First-principles data

ScNbSi (space group #62) was studied in r2SCAN, where its mean energy for a set of vacant lattice sites equals 2.58 eV.
Within HSE06, BaRh$_{2}$Si$_{9}$ (space group #15) is found to have a theoretical smallest direct gap of 0.54 eV.
Within r2SCAN, Sr$_{4}$Ag$_{3}$Cd (space group #25) is found to have an E$_{form}$ of -0.29 eV/atom.
Within r²SCAN+rVV10, the (11-20) surface of HgGa4Sb4Te (space group R3m) is found to have an IP of 4.84 eV.
Within r2SCAN, an interstitial N atom (N$_{\mathrm{i}}$) in CuGe$_{64}$ (space group #166) is found to have an effective volume of one added nitrogen atom of 3.7 Å³ and a net cell magnetic moment change ΔM for one added N atom of 0.00 Bohr magnetons.
CaYBiSe$_{4}$ (space group #10) was studied in HSEsol, where its theoretical smallest direct gap equals 1.89 eV, its crystal density equals 5.54 g/cc and its energy above the convex hull of competing phases equals 23 meV atom⁻¹.
Within HSE06, Ca$_{3}$Al$_{2}$O$_{6}$ (space group #1) is found to have a theoretical smallest direct gap of 5.13 eV, a crystal density of 2.95 g/cc and an energy above the convex hull of competing phases of 56 meV atom⁻¹. In experiments on Ca3Al2O6 (Pa-3), the density is 3.04 g/cm³ (293 K).
Within r2SCAN, TiZn$_{2}$Ga (space group #123) is found to have a volume per atom of 14.7 Å3/atom.
cubic Ca$_{3}$N$_{2}$ was studied in the study of doping limits (r²SCAN, against HSE06's band edges), where its E$_{CBM}$ − E$_{pin}$ for n-type doping equals -1.06 eV, its E$_{F}$ − E$_{V}$ at the p-type doping limit equals 0.59 eV and its lower of the n-type and p-type doping limits equals -1.06 eV.
Hf$_{2}$ZrN(100) (space group #65) was studied in r2SCAN, where its surface energy per unit area equals 1.89 J/m^2.
Within PBEsol, Ni$_{2}$Ga$_{2}$Ge(02$\bar{2}$1) (space group #164) (spin-unpolarized) is found to have a surface energy per unit area of 1.21 J/m^2.
Within r²SCAN+rVV10, Ge$_{2}$P$_{2}$Se$_{5}$(0001) (space group #164) is found to have an IP of 5.11 eV.